{"compound": "RhSnS", "space_group": "P21/c", "method": "PBEsol", "ΔE_f [eV/atom]": -0.63}